First-principles data

* InI (indium(I) iodide) [Cmcm], (001) facet, 11.7 Å film: BLYP ionization potential 4.9 eV
* CdCl2-type cobalt chloride [R3̄m], sheet, 1 layer: r2SCAN+rVV10 ionization potential 6.9 eV